First-principles data

Compound; Space group; System; Functional; Remark; Result; observed
CaLaNi4In2; Pmm2; neutral La-on-In antisite (site 1 of 2), 32-atom cell; r2SCAN; -; density of states within about 0.4 eV of the Fermi level 0.703 states/eV per atom; -
cubic CaGaInLa (1 1 0); F-43m, no. 216; film thickness 10.7 Å; r2SCAN; -; surface energy 0.7 J/m2; -
rhombohedral AuBaGa₂ (11-20); R-3m, no. 166; film thickness 6.6 Å; PBEsol; -; density of states within about 0.2 eV of the Fermi level 0.544 states/eV per atom; -
cubic CMg₂Sc₆; Fm-3m, no. 225; N_C, 1-in-4 replacement; rev-vdW-DF2; doubtful: it includes the strain energy of another functional's geometry; substitution energy -2.4 eV; -
rhombohedral Al₂Co₃Mo₃; R32, no. 155; Cu_Al, 1-in-8 replacement; r2SCAN; -; "lattice constant a 6.939 Å; lattice constant c 7.569 Å; mean distance from the doped site to its 13 nearest neighbours 2.693 Å; change in volume per atom -0.604 %"; -
trigonal Ba₂Ga₃Mg₆; P31m, no. 157; Si_Ga, 1-in-9 replacement; PBEsol; -; density of states within about 0.4 eV of the Fermi level 0.644 states/eV per atom; -
orthorhombic NO₂TiY; I2₁2₁2₁, no. 24; neutral V_Ti, 40-atom supercell; r2SCAN; -; "mean outward shift of the defect site's first shell of neighbours -0.065 Å; largest shift of a host atom 0.817 Å"; -
tetragonal Mg₃Zr; P4/mmm, no. 123; neutral V_Mg (next to 12 Mg), 48-atom supercell; HSE06; -; density of states within about 0.4 eV of the Fermi level 0.541 states/eV per atom; -
tetragonal Ge₂HfNi₂; I4/mmm, no. 139; -; r²SCAN+rVV10; -; volume 14 Å³/atom; -
rhombohedral CGaTi₂ (11-20); R-3m, no. 166; film thickness 9.1 Å; HSE06; doubtful: it includes the strain energy of another functional's geometry; surface energy 2.7 J/m2; -
cubic AgAuCa₂; Fm-3m, no. 225; -; HSE06; -; density of states within about 0.4 eV of the Fermi level 0.537 states/eV per atom; -
Co7P4; P-6m2; neutral P vacancy (8-fold site), 33-atom cell; PBEsol; -; "mean outward shift of the defect site's first shell of neighbours -0.226 Å; largest shift of a host atom 0.870 Å"; -
Y3Sc2Al2N7; C2/m; S substituting for N (next to 3 Al and 3 Y), 1 in 21; PBEsol; -; "lattice constant a 5.624 Å; lattice constant b 3.234 Å; lattice constant c 18.51 Å; mean distance from the doped site to its 6 nearest neighbours 2.523 Å; change in volume per atom 2.535 %"; -
Pd7SnGe2; Fmmm; Pt substituting for Pd (11-fold site), 1 in 21; r²SCAN+SOC; doubtful: it includes the strain energy of another functional's geometry; substitution energy 0.1 eV; -
trigonal Al₃CoSi₂Y₃; P31m, no. 157; -; PBEsol; -; density of states within about 0.4 eV of the Fermi level 0.358 states/eV per atom; -
ScInAl2N4; C2/m; -; PBEsol; -; volume 10 Å³/atom; -
trigonal AlGa₂N₂P; P3m1, no. 156; In_Ga (next to 4 N), 1-in-8 replacement; HSE06; -; density of states within about 0.4 eV of the Fermi level 0.044 states/eV per atom; -
tetragonal Fe₂GaPdPtSi; P4mm, no. 99; -; r2SCAN; -; volume 14 Å³/atom; -
orthorhombic N₆OP₄ (0 1 0); Pnnm, no. 58; film thickness 10.3 Å; HSE06; -; "mean distance to the nearest neighbour 1.559 Å; distance between the film's outermost nuclei 8.839 Å; shortest distance between two atoms 1.512 Å"; -
Ni3Si2Ge2; Cm; -; MS-PBEl; doubtful: it includes the strain energy of another functional's geometry; energy of mixing from Ni3Si4 and Ni3Ge4 in the R-3m structure 22.66 meV/atom; -
monoclinic CdSb₂Se₄; C2/m, no. 12; -; r²SCAN+D3(BJ); doubtful; lattice constant c 7.457 Å; -
hexagonal AgGaSc; P-62m, no. 189; -; mBEEF; -; density of states within about 0.2 eV of the Fermi level 0.355 states/eV per atom; -
2H-silver nickelate; P6₃/mmc, no. 194; neutral V_Ni, 32-atom supercell; r²SCAN+rVV10; -; net spin moment of the cell 4.019 μB; -
body-centered cubic vanadium (1 1 1); -; film thickness 3.4 Å; LDA; doubtful: it includes the strain energy of another functional's geometry; surface energy 2.9 J/m2; V (bcc, Im-3m): mean surface energy = 2.5 J/m²